Calculated properties

With HSE06 hybrid DFT, we obtain for Y5BSe4 [I4/m] a mean density of states in a window of roughly ±0.4 eV centred on EF of 0.280 states/eV per atom.
Calculations on substitutional manganese on the iron site in FeCu4S4 (iron copper sulfide) [I-42m] (substituted fraction x = 1/4) with r2SCAN meta-GGA yield a mean density of states in a window of roughly ±0.4 eV centred on EF of 0.369 states/eV per atom, a degree of spin polarisation around EF of 64.31 %, a net magnetic moment of the simulation cell (spin only) of 15 Bohr magnetons and a maximum spin magnetic moment on a single atom of 3.600 Bohr magnetons.
With HISS, we obtain for a neutral aluminum monovacancy (site 1 of 2) in Nb-Mo-Al compound Nb12MoAl3 [Pmmm] (32-site supercell) a mean density of states in a window of roughly ±0.4 eV centred on EF of 0.764 states/eV per atom.
Calculations on a neutral platinum-on-zinc antisite defect in Pt-Zn-Al compound PtZn2Al [P63/mmc] (32-site supercell) with r²SCAN+SOC yield a mean density of states in a window of roughly ±0.4 eV centred on EF of 0.243 states/eV per atom.
With DFT (PBEsol), we obtain for a neutral manganese-on-palladium antisite defect (site 2 of 5) in Hf-Mn-Pd compound HfMnPd14 [P4/mmm] (32-site supercell) a mean density of states in a window of roughly ±0.4 eV centred on EF of 1.012 states/eV per atom, a degree of spin polarisation around EF of 0.37 %, a net magnetic moment of the simulation cell (spin only) of 13.44 Bohr magnetons and a maximum spin magnetic moment on a single atom of 3.968 Bohr magnetons.
With SG4, we obtain for substitutional lead on the gallium site in La-Ir-Ga compound LaIr2Ga2 [I4/mmm] (substituted fraction x = 1/10) a mean density of states in a window of roughly ±0.4 eV centred on EF of 0.465 states/eV per atom.
With r2SCAN meta-GGA, we obtain for Hf3Zr3FeSe2 (hafnium zirconium iron selenide) [P31m] a mean density of states in a window of roughly ±0.4 eV centred on EF of 0.628 states/eV per atom.
With BEEF-vdW, we obtain for a neutral titanium monovacancy (site 3 of 3) in W3Ti5Si8 (tungsten titanium silicide) [Pmm2] (32-site supercell) a mean density of states in a window of roughly ±0.4 eV centred on EF of 0.580 states/eV per atom.
Calculations on substitutional antimony on the selenium site (site 4 of 5) in Pt3HfSe5Te3 [P3m1] (substituted fraction x = 1/15) with r2SCAN meta-GGA yield a mean density of states in a window of roughly ±0.4 eV centred on EF of 0.266 states/eV per atom.
Calculations on the Ti-Ru-Al compound Ti5Ru6Al [Immm] with HSE06 hybrid DFT yield a mean density of states in a window of roughly ±0.4 eV centred on EF of 0.226 states/eV per atom.
With vdW-DF-C09, we obtain for ordered CaIn0.5Ga0.5N [P4mm] a mean density of states in a window of roughly ±0.4 eV centred on EF of 0.104 states/eV per atom.
Calculations on S substituting for N in V4CP2N [P-3m1] (1 in 4) with DFT (PBEsol) yield a mean density of states in a window of roughly ±0.4 eV centred on EF of 0.602 states/eV per atom.
With HSE06 hybrid DFT, we obtain for a neutral copper monovacancy (next to 12 Cu) in Cu-Zn compound Cu7Zn [Fm-3m] (32-site supercell) a mean density of states in a window of roughly ±0.4 eV centred on EF of 0.237 states/eV per atom.
Calculations on Sc2LaNO2 [P-3m1] with r2SCAN meta-GGA yield a mean density of states in a window of roughly ±0.4 eV centred on EF of 0.241 states/eV per atom.
With HSE06 hybrid DFT, we obtain for Pd2Si (palladium silicide) [P31m] a mean density of states in a window of roughly ±0.4 eV centred on EF of 0.174 states/eV per atom.
With r2SCAN meta-GGA, we obtain for Ce3InC [R-3m] a mean density of states in a window of roughly ±0.4 eV centred on EF of 1.181 states/eV per atom, a degree of spin polarisation around EF of 48.08 % and a maximum spin magnetic moment on a single atom of 0.726 Bohr magnetons.
With r²SCAN+SOC, we obtain for substitutional tin on the antimony site (3-fold site) in BaSb3 (barium antimonide) [C2/m] (substituted fraction x = 1/24) a mean density of states in a window of roughly ±0.4 eV centred on EF of 0.158 states/eV per atom.
Calculations on substitutional antimony on the nickel site in Ni-In compound Ni2In3 [P-3m1] (substituted fraction x = 1/12) with optPBE-vdW yield a mean density of states in a window of roughly ±0.4 eV centred on EF of 0.367 states/eV per atom.
With r²SCAN+rVV10, we obtain for a neutral scandium monovacancy (next to 2 C, 2 N and 2 O) in Sc4CNO2 [I4/mmm] (40-site supercell) a mean density of states in a window of roughly ±0.4 eV centred on EF of 0.149 states/eV per atom.
With HSE06 hybrid DFT, we obtain for substitutional molybdenum on the niobium site (site 5 of 7) in Nb-Pd compound Nb13Pd3 [Amm2] (substituted fraction x = 1/26) a mean density of states in a window of roughly ±0.4 eV centred on EF of 0.677 states/eV per atom.
With HSE06 hybrid DFT, we obtain for Y substituting for Pr in PrRu2P2 [I4/mmm] (1 in 5) a mean density of states in a window of roughly ±0.4 eV centred on EF of 0.277 states/eV per atom, a degree of spin polarisation around EF of 2.87 %, a net magnetic moment of the simulation cell (spin only) of 8.243 Bohr magnetons and a maximum spin magnetic moment on a single atom of 2.005 Bohr magnetons.
With HSE06 hybrid DFT, we obtain for Ir7Rh [Fm-3m] a mean density of states in a window of roughly ±0.4 eV centred on EF of 0.735 states/eV per atom.
With DFT (PBEsol), we obtain for substitutional rubidium on the cesium site in CsTcCl6 (cesium technetium chloride) [R-3m] (substituted fraction x = 1/4) (remark: doubtful: the average over energy may be far from the value at the Fermi level itself, and can even change the other way) a mean density of states in a window of roughly ±0.4 eV centred on EF of 0.860 states/eV per atom.
Calculations on substitutional yttrium on the gold site in A15 AuTa3 [Pm-3n] (substituted fraction x = 1/8) with rMS-RPBEl yield a mean density of states in a window of roughly ±0.4 eV centred on EF of 1.049 states/eV per atom.
With r2SCAN meta-GGA, we obtain for Na3Pb2Cl8 [P-1] a mean density of states in a window of roughly ±0.4 eV centred on EF of 0.282 states/eV per atom.
With rMS-RPBEl, we obtain for substitutional carbon on the oxygen site in karelianite (V2O3) (substituted fraction x = 1/24) a mean density of states in a window of roughly ±0.4 eV centred on EF of 0.424 states/eV per atom, a degree of spin polarisation around EF of 96.29 %, a net magnetic moment of the simulation cell (spin only) of 30 Bohr magnetons and a maximum spin magnetic moment on a single atom of 1.925 Bohr magnetons.
With DFT (PBEsol), we obtain for a neutral molybdenum self-interstitial in Ta2Mo4C3 (tantalum molybdenum carbide) [C2/m] (27-site supercell) a mean density of states in a window of roughly ±0.4 eV centred on EF of 0.487 states/eV per atom.
With vdW-DF3-opt2, we obtain for AlGa4N2P3 [R3m] a mean density of states in a window of roughly ±0.4 eV centred on EF of 0.068 states/eV per atom.
With r²SCAN+rVV10, we obtain for Nb5Se4 (niobium selenide) [I4/m] a mean density of states in a window of roughly ±0.4 eV centred on EF of 0.516 states/eV per atom.
Calculations on a neutral Al vacancy (site 2 of 3) in TiCo6Al5 [Cmmm] (36-atom cell) with HSE06 hybrid DFT yield a mean density of states in a window of roughly ±0.4 eV centred on EF of 0.257 states/eV per atom.
With r2SCAN meta-GGA, we obtain for pyrochlore Hf2Eu2O7 a mean density of states in a window of roughly ±0.4 eV centred on EF of 0.189 states/eV per atom, a degree of spin polarisation around EF of 98.85 % and a maximum spin magnetic moment on a single atom of 5.910 Bohr magnetons.
With DFT (PBEsol), we obtain for substitutional platinum on the gold site in Zr-Au-Al compound ZrAuAl2 [P4/mmm] (substituted fraction x = 1/8) a mean density of states in a window of roughly ±0.4 eV centred on EF of 0.399 states/eV per atom.